DFT results

When the tetragonal MoSi$_2$(110) surface (Mo/Si-terminated) containing one Nb-on-Mo point defect 2.3 Å deep is calculated with r²SCAN+rVV10 on rescaled rev-vdW-DF2 geometries (remark: the same calculation in rev-vdW-DF2 missed its lab check on pure metals), the substitution energy E$_{sub}$ (Nb on the Mo site, elemental solid reference states) is 0.23 eV and the solute segregation energy (zero at the corresponding site 4.6 Å deep, negative where this site is more stable) is -0.01 eV.